First-principles data

MoSeTe (space group P6₃mc), two-dimensional structure, 3L by LDA (remark: doubtful) → E_vac − E_VBM 5.74 eV
theta-Al₂O₃(100) surface, film thickness 11.6 Å by PBE → E_vac − E_VBM 6.94 eV
ordered Ga₀.₅Al₀.₅N(100) surface (space group Pmn2₁), film thickness 9.5 Å by PBE → E_vac − E_VBM 5.85 eV
SiGe₂N₄(010) surface (space group P2₁/m), film thickness 7.6 Å by PBE0@PBE → E_vac − E_VBM 7.13 eV
CdZn₂O₃(010) surface (space group Imm2), film thickness 20.0 Å by HSE06@PBE → E_vac − E_VBM 7.47 eV
InGaAsSb (space group R3m), (11-20) surface, 4.4 Å film by PBE → E_vac − E_VBM 5.04 eV
SnO₂(0001) surface (space group P3₁21), film thickness 10.4 Å by r2SCAN → E_vac − E_VBM 7.66 eV; vs experiment: SnO2 (P42/mnm): ionisation energy 7.9 eV
ordered Mg₀.₅Cd₀.₅I₂ (space group C2/m), two-dimensional structure, 4L by r²SCAN+D4 → E_vac − E_VBM 6.63 eV
CdSnPSb(11-20) surface (space group R3m), film thickness 8.7 Å by PBE+D3 → E_vac − E_VBM 4.96 eV
ScAl5N6 (space group C2/m), (010) surface, 8.8 Å film by rev-vdW-DF2 → E_vac − E_VBM 4.83 eV
Mg₂ZnCl₆ (space group C2/m), two-dimensional structure, 2L by LDA → E_vac − E_VBM 8.20 eV
AgInTe₂(11-20) surface (space group R3m), film thickness 9.2 Å by PW91 → E_vac − E_VBM 5.06 eV
Cd3ZnS2Se2 (space group R3m), (11-20) surface, 8.2 Å film by PBE+D3 → E_vac − E_VBM 5.91 eV
HfO₂(100) surface (space group P4₂/nmc), film thickness 5.3 Å by r2SCAN → E_vac − E_VBM 4.92 eV
Ge₂Sc₂S₅ (space group P-3m1), two-dimensional structure, 2L by HSE06 → E_vac − E_VBM 6.22 eV
LiBiSeTe (space group Pmn21), (100) surface, 8.9 Å film by HSE06@PBE → E_vac − E_VBM 5.14 eV